Calculated properties

With r2SCAN with spin–orbit coupling, we obtain for Hf4Co2In4Sn (P2/m) a magnetic anisotropy energy density of 0.11 MJ/m³ and a magnetocrystalline anisotropy energy of 0.074 meV per magnetic atom.
With r2SCAN, we obtain for Ti4AlSnN2 (P-6m2) an absorptive part ε_2 of the interband dielectric function averaged from 800 to 2500 nm of 33.
Calculations on Ta2VCo9 (P4/mmm) with r2SCAN yield an abs(C_Q) for V of 0.481 MHz and a highest ν_NQR(V) of 0.103 MHz.
With r2SCAN with spin–orbit coupling, we obtain for C12H10B2N2O2 (P21/c) a r2SCAN band gap with spin-orbit coupling of 3.38 eV.